First-principles data

Task: estimate the GGA-PBEsol result for Pb3Ge5 (R3m).
Answer: computed band gap 0.00 eV